First-principles data

Formula & Symmetry & Functional & Shear modulus [GPa] & Young's modulus E [GPa] \\
\hline
rhombohedral PdNi & R$\bar{3}$m, no. 166 & r²SCAN & 69 & 186 \\